DFT results

Formula  Method  Remark  ΔE_ads at the bottom of the step, from the free atom (negative for exothermic adsorption) [eV]
single Sn adatom at an A step (with a square microfacet) of Pd(111)  r²SCAN+rVV10  this method missed its lab check on metal adatoms; the slab's magnetism may be an artefact  -5.917
a single Au adatom at an A step (with a square microfacet) of Ti(0001)  DFT-PBEsol  the same calculation in r2SCAN+rVV10 missed its lab check on metal adatoms  -5.110
In/Ir(100), single adatom at a close-packed step  DFT-PBEsol  the same calculation in r2SCAN+rVV10 missed its lab check on metal adatoms  -4.797
Ir/Nb(110), single adatom at a close-packed step  DFT-PBEsol  the same calculation in r2SCAN+rVV10 missed its lab check on metal adatoms; the adatom is metastable, as it's lower once it enters or rearranges the surface  -9.040